{"formula": "F-43m InAs with [Sn_As] = 1.1×10²¹ cm⁻³ (6.25% of As sites)", "case": "periodic array of neutral dopants, at the undoped r2SCAN+rVV10 lattice, no spin-orbit coupling", "xc": "LAK on r2SCAN geometries", "remark": "not checked against measurements", "EV(doped) − EV(undoped) with the host cores aligned [eV]": 0.335, "spectral weight retained by the valence band edge [%]": 77, "Sn character of the VBM [%]": 17, "ΔE_CBM (doped minus undoped, host cores aligned) [eV]": 0.191, "Bloch character retained by the conduction band edge [%]": 95, "percentage contribution of tin to the conduction band minimum (CBM) [%]": 2.4}
{"formula": "bare Si(111)-(2×2) surface with adatoms", "case": "reaction P(SiH3)3(g) → P(SiH3)2* + SiH3* (dissociative adsorption; P(SiH3)2 goes to the Si adatom and SiH3 to the Si rest atom) at an adatom and the nearest rest atom (bare Si and bare Si), 1.54 nm² cell", "xc": "transition-state theory on r2SCAN+rVV10", "remark": "this method missed its lab check on barriers; a spin crossing wasn't calculated; the surface has already gained unpaired spins", "common logarithm of the rate constant in s⁻¹ for the adsorbed reactant to cross the barrier at 400 °C": 10.8, "common logarithm of the rate constant in s⁻¹ for the adsorbed reactant to cross the barrier at 600 °C": 11.0, "common logarithm of the rate constant in s⁻¹ for the adsorbed reactant to cross the barrier at 800 °C": 11.2, "common logarithm of the rate constant in s⁻¹ for the adsorbed reactant to cross the barrier at 1000 °C": 11.3}
{"formula": "gaseous Si(CH2tBu)F3", "case": "name: trifluoro(neopentyl)silane", "xc": "binary-encounter-Bethe (BEB) theory on G0W0 levels//ωB97X-D3(BJ)", "remark": "not checked against measurements", "total EI cross section (100 eV) [Å²]": 19.1, "total EI cross section (200 eV) [Å²]": 15.9, "total EI cross section (500 eV) [Å²]": 9.68, "total EI cross section (1000 eV) [Å²]": 5.97}
{"formula": "an extra F atom in amorphous Ir45Ta55", "case": "in one cell, at the most stable site, with nearby atoms Ta 2.08, Ta 2.13, Ta 2.17 Å away, without zero-point energy", "xc": "RPBE on rescaled r2SCAN geometries", "remark": "not checked against measurements; a site's energy may be too low, if the glass itself settled; a most stable site has a host atom moved to another place, and a lower one may have been missed; the search's rougher settings may have chosen the wrong site or path; a learned potential made the glass", "energy change per atom on dissolving from F₂ gas into the most stable site [eV]": -2.22}
{"formula": "surface reaction CH₃OH* → CH₃O* + H* on the (0001) face of ruthenium at an initial methylcyclopentadienyl (MeCp) coverage of 1.9 nm⁻²", "case": "1.59 nm² cell", "xc": "harmonic transition-state theory on r2SCAN+rVV10//rev-vdW-DF2", "remark": "the same calculation in rev-vdW-DF2 missed its lab check on clean surfaces' barriers; any barrier to entering the layer is left out", "log10 of the reactive sticking coefficient at 300 °C, neglecting site blocking by the layer": -1.6}
{"formula": "clean (110) surface of molybdenum", "case": "band of the wag of CH2 bonded to C and three Mo (mixed with the wag of CH2 bonded to C and two Mo; one mode per cell) at the reacting site after the step Et* → CH2=CH2* + H* (earlier: Et is adsorbed alone), 1.1 nm² cell", "xc": "r2SCAN+rVV10", "remark": "the product may have lower forms", "relative contribution of the named vibration to the band [%]": 45}
{"formula": "cubic Cu", "sg": "Fm-3m, #225", "case": "Mn_Cu-B_i pair, 108-site supercell, 2.06 Å apart, sharing 4 host neighbours, B beside 5 Cu", "xc": "r²SCAN", "change in relaxation volume upon pair formation [Å^3]": -0.4, "maximum host-atom displacement [angstrom]": 0.27, "Mn Bader charge [e]": 0.71, "nearest Mn–Cu separation [angstrom]": 2.50, "Mn off-site displacement [angstrom]": 0.12, "B Bader charge [e]": -0.37}
{"formula": "sapphire (Al₂O₃)", "case": "germanium–nitrogen complex (GeAl–NO), charge +1, spin 1/2, about C1 symmetry, nucleus: O with 4 Al at 1.86 to 2.05 Å, 2.7 Å from the atom with the most spin, mean of 2 alike", "xc": "r2SCAN on HSE06 geometries", "e²qQ/h for ¹⁷O [MHz]": 2.27, "N↑ − N↓ in the atom's Voronoi cell [electrons]": 0.047}
{"formula": "neutral Ta atom interacting with a neutral Pb atom in vacuum", "case": "lowest electronic state found, head-on collision, by centre-of-mass energy", "xc": "scalar-relativistic LDA", "remark": "not checked against measurements", "distance of closest approach r0 at E = 300 eV [angstrom]": 1.026, "distance of closest approach r0 at E = 1000 eV [angstrom]": 0.781, "distance of closest approach r0 at E = 3000 eV [angstrom]": 0.590}
{"formula": "ZB InP", "case": "silicon–hydrogen complex (Si_In–Hᵢ), charge +1, spin 1/2, about C3v symmetry, nucleus: In with 4 P at 2.54 to 2.59 Å, 6.86 Å from the atom with the most spin, mean of 3 alike", "xc": "HSE", "remark": "this charge is never the stable one; the isotropic part lacks core polarization", "indium-115 isotropic HFC constant [MHz]": 115, "anisotropic ¹¹⁵In hyperfine interaction constant b (A∥ = a + 2b) [MHz]": 7.65}
{"formula": "amorphous mixed oxide of indium, gallium and zinc in the atomic proportions 5:1:6", "case": "O atom (bonded to 2 In and 2 Zn; 3.30 Å from the defect) at an O vacancy (charge 0; the missing O was bonded to 2 In and 2 Zn; nearest metals In at 1.6 Å, In at 1.9 Å, Zn at 2.3 Å, Zn at 2.7 Å and Zn at 2.9 Å)", "xc": "HSE06 on r2SCAN geometries", "remark": "such values missed their lab check; a learned potential made the glass", "¹⁷O C_Q [MHz]": 2.96}
{"formula": "amorphous In-Ga-Zn oxide (In:Ga:Zn = 10:1:1)", "case": "O atom (bonded to 2 In and 1 Ga at 1.83 to 2.20 Å), defect-free, quenched sample 5", "xc": "HSE06 on r2SCAN geometries", "remark": "such values missed their lab check; a learned potential made the glass", "¹⁷O C_Q [MHz]": 4.36}
{"formula": "orthorhombic Hf₀.₅Zr₀.₅O₂(100) film on an amorphous Al₂O₃ substrate", "case": "Hf atom (bonded to 6 O at 2.07 to 2.32 Å; 2.1 Å from the defect's centre; 1.1 Å into the orthorhombic Hf0.5Zr0.5O2 from the interface) at an O vacancy (charge 0; at the interface) in a stack", "xc": "HSE06 ΔSCF", "remark": "atoms' shifts narrowly missed their lab check; one small model of the interface; the alloy is an ordered stand-in; the frozen core made Hf's shifts 21% too large in test molecules", "Hf 4f core-level shift (CLS) referenced to the same atom in the defect-free cell [eV]": -0.99}
{"formula": "orthorhombic IrSi", "sg": "Pnma, #62", "case": "Bi in solid solution, rich limits set by the pure elements or spontaneous vacancies, ignoring other compounds", "xc": "PBEsol on r2SCAN geometries", "remark": "the same calculation in r2SCAN missed its lab check; this route is in doubt", "Ir-rich equilibrium activation enthalpy of diffusion via V_Si, with its most stable site as the zero of energy [eV]": 3.09, "activation energy for Si-vacancy-mediated diffusion at equilibrium under Si-rich conditions, referenced to the most stable site [eV]": 4.69}
{"formula": "bare anatase TiO2(101)", "case": "surface Ti atom (bonded to 5 O, and to N of the adsorbate; 0.8 Å below the adsorbate-free surface's top heavy atom) beside intact adsorbed aniline, coverage 0.86 per nm²", "xc": "HSE06 ΔSCF on r2SCAN+rVV10 geometries", "remark": "less sure, as electrons probably drifted into a level that the hole pulls down; less sure for a transition metal in a compound", "Ti 2p3/2 binding energy shift relative to the substrate peak [eV]": -0.21}
{"formula": "P-site vacancy with H added, near the interface of Al₂O₃ on InP(001) terminated by In", "case": "2.0 Å into the InP from interface 1, the upper cation-terminated (001) face of InP against Al2O3", "xc": "r²SCAN", "remark": "one site in one model; the passivant doesn't stay bonded at the defect; includes a wider rearrangement of the stack; its depth differs with its charge; the same calculation in HSE06 missed its lab check", "+2/0 CTL relative to the InP VBM [eV]": 0.41}
{"formula": "gaseous Ga(vinyl)2", "case": "name: divinylgallium", "xc": "binary-encounter-Bethe (BEB) theory on G0W0 levels//ωB97X-D3(BJ)", "remark": "not checked against measurements", "Maxwellian electron-impact ionization rate coefficient at Te = 2 eV [m³/s]": 7.4e-16, "Maxwellian electron-impact ionization rate coefficient at Te = 3 eV [m³/s]": 4.5e-15, "Maxwellian electron-impact ionization rate coefficient at Te = 5 eV [m³/s]": 2.4e-14, "Maxwellian electron-impact ionization rate coefficient at Te = 10 eV [m³/s]": 1.1e-13}
{"formula": "BAs (F-43m) with Sn on 6.25% of the B sites (2.3×10²¹ cm⁻³)", "case": "periodic array of neutral dopants, at the undoped r2SCAN lattice", "xc": "r²SCAN", "remark": "the same calculation in HSE06 missed its lab check", "relative SOC correction to m_opt for the undoped host with rigid bands at the same electron concentration n [%]": 0.0}
{"formula": "non-crystalline Ga-Zn oxide of metal composition Ga:Zn = 1:1", "case": "O atom (bonded to 1 Ga and 3 Zn; to 1 Ga and 2 Zn without the defect; 3.06 Å from the defect) at an O vacancy holding two H (charge 0; as two H on metals; the missing O was bonded to 2 Ga and 1 Zn; nearest metals Ga at 1.7 Å, Ga at 2.9 Å, Ga at 3.1 Å, Zn at 3.6 Å and Ga at 3.7 Å)", "xc": "HSE06 on r2SCAN geometries", "remark": "such values missed their lab check; a learned potential made the glass; includes a lasting rearrangement of the glass; the sign means little, as η is near 1", "¹⁷O C_Q [MHz]": 2.37}
{"formula": "interstitial H near the interfaces of Hf₀.₅Zr₀.₅O₂ over SiO₂ on Si(001)", "case": "3.1 Å into the amorphous Hf0.5Zr0.5O2 from interface 2, the first interface of SiO2 with Hf0.5Zr0.5O2, bonded to 1 O at charge +1, bonded to 2 Hf + 1 Zr at charge -1", "xc": "HSE", "remark": "one site in one model; the H stays a proton, with its electrons on the stack's own atoms", "net spin polarization N↑ − N↓ in charge state 0 [μB]": 1, "H–O bond length, the shortest bond of the H atom, in charge state 0 [angstrom]": 0.972, "atomic charge of H in the intrinsic atomic orbital basis, charge state 0 [e]": 0.37, "Hirshfeld spin moment of the Zr atom carrying the most spin, charge state 0 [μB]": 0.42}
{"formula": "wurtzite AlN", "case": "substitutional manganese impurity at the aluminum site (MnAl), net spin 3 μB at charge +1 and 4 μB at charge 0", "xc": "DD-r2SCAN", "remark": "such values missed their lab check", "free-to-bound emission linewidth at 0 K (electron capture in charge state +1) [eV]": 0.65, "FWHM at 0 K of the luminescence from hole capture by a centre of charge 0 [eV]": 0.54}
{"formula": "TiN", "sg": "Fm-3m", "case": "in shear on (111) along [1-10], other stresses relaxed", "xc": "GGA-PBEsol", "remark": "not checked against measurements; in r2SCAN an instability sets in before the peak", "engineering shear strain at peak shear stress [%]": 24.5}
{"formula": "(111) face of bare palladium", "case": "ordered monolayer of the amine C8H19N (R-NH2 → RNH2*, R = octyl), 5.09 molecules per nm², 1 per cell", "xc": "optB88-vdW on rev-vdW-DF2 geometries", "remark": "not checked against measurements; r2SCAN+rVV10's magnetism here may be an artefact; noisy by about 0.05 eV", "Φ_bare [eV]": 5.59}
{"formula": "the reaction NH* → H* + N* on Al/Co-terminated CoAl(110) precovered with 14.3 Al per nm²", "case": "0.91 nm² cell", "xc": "harmonic transition-state theory on rev-vdW-DF2", "remark": "this method missed its lab check on clean surfaces' barriers; the surface itself rearranges", "lg(k_rev/s⁻¹) at 300 °C, site-normalised, unit coverages": -2.4}